DFT results

When Zn7Ge(SH)16 [C2] is calculated with derived from HSE06, and from the study of self-trapping (r2SCAN, with the carrier's self-interaction removed), with any spin-orbit correction, the calculated conduction band minimum relative to the small hole polaron level, with any spin-orbit correction to E_g is 1.76 eV.
We ran derived from HSE06, and from the study of self-trapping (r2SCAN, with the carrier's self-interaction removed), with any spin-orbit correction on ReCs3O5 [P3121] and found that its calculated conduction band minimum relative to the small hole polaron level, with any spin-orbit correction to E_g is 1.39 eV.
We ran derived from HSE06, and from the study of self-trapping (r2SCAN, with the carrier's self-interaction removed), with any spin-orbit correction on LiCu4Mg5S5O20F5 [P-1] and found that its calculated conduction band minimum relative to the small hole polaron level, with any spin-orbit correction to E_g is 1.36 eV.
When ZnK2S2 [Ibam] is calculated with derived from HSE06, and from the study of self-trapping (r2SCAN, with the carrier's self-interaction removed), with any spin-orbit correction, the calculated conduction band minimum relative to the small hole polaron level, with any spin-orbit correction to E_g is 2.77 eV.
We ran derived from HSE06, and from the study of self-trapping (r2SCAN, with the carrier's self-interaction removed), with any spin-orbit correction on RbTeOF5 [P1] and found that its calculated conduction band minimum relative to the small hole polaron level, with any spin-orbit correction to E_g is 1.91 eV.
We ran derived from HSE06, and from the study of self-trapping (r2SCAN+rVV10, with the carrier's self-interaction removed), with any spin-orbit correction on WN18 [P-3] and found that its calculated conduction band minimum relative to the small hole polaron level, with any spin-orbit correction to E_g is 1.60 eV.
When K2TeO3 [P-3] is calculated with derived from HSE06, and from the study of self-trapping (r2SCAN+rVV10, with the carrier's self-interaction removed), with any spin-orbit correction, the calculated conduction band minimum relative to the small hole polaron level, with any spin-orbit correction to E_g is 3.04 eV.
When BaGe4O9 [C2] is calculated with derived from HSE06, and from the study of self-trapping (r2SCAN, with the carrier's self-interaction removed), with any spin-orbit correction, the calculated conduction band minimum relative to the small hole polaron level, with any spin-orbit correction to E_g is 2.40 eV.
When Zn2K4OS3 [Cm] is calculated with derived from HSE06, and from the study of self-trapping (r2SCAN, with the carrier's self-interaction removed), with any spin-orbit correction, the calculated conduction band minimum relative to the small hole polaron level, with any spin-orbit correction to E_g is 2.04 eV.
We ran derived from HSE06, and from the study of self-trapping (r2SCAN, with the carrier's self-interaction removed), with any spin-orbit correction on Sc2O3 [R-3c] and found that its calculated conduction band minimum relative to the small hole polaron level, with any spin-orbit correction to E_g is 4.44 eV.
When AlMgNaH6 [P321] is calculated with derived from HSE06, and from the study of self-trapping (r2SCAN, with the carrier's self-interaction removed), with any spin-orbit correction, the calculated conduction band minimum relative to the small hole polaron level, with any spin-orbit correction to E_g is 1.24 eV.
When Na2Sr3O8 [P-1] is calculated with derived from HSE06, and from the study of self-trapping (r2SCAN, with the carrier's self-interaction removed), with any spin-orbit correction, the calculated conduction band minimum relative to the small hole polaron level, with any spin-orbit correction to E_g is 2.20 eV.
We ran derived from HSE06, and from the study of self-trapping (r2SCAN+rVV10, with the carrier's self-interaction removed), with any spin-orbit correction on Si16S31 [P1] and found that its calculated conduction band minimum relative to the small hole polaron level, with any spin-orbit correction to E_g is 1.67 eV.
When Na2(NO2)(NO3) [C2] is calculated with derived from HSE06, and from the study of self-trapping (r2SCAN, with the carrier's self-interaction removed), with any spin-orbit correction, the calculated conduction band minimum relative to the small hole polaron level, with any spin-orbit correction to E_g is 1.39 eV.
We ran derived from HSE06, and from the study of self-trapping (r2SCAN, with the carrier's self-interaction removed), with any spin-orbit correction on Rb2KGaO5 [P-1] and found that its calculated conduction band minimum relative to the small hole polaron level, with any spin-orbit correction to E_g is 1.91 eV.
When (H3O)2(NO2)(NO3)3 [P1] is calculated with derived from HSE06, and from the study of self-trapping (r2SCAN+rVV10, with the carrier's self-interaction removed), with any spin-orbit correction, the calculated conduction band minimum relative to the small hole polaron level, with any spin-orbit correction to E_g is 1.36 eV.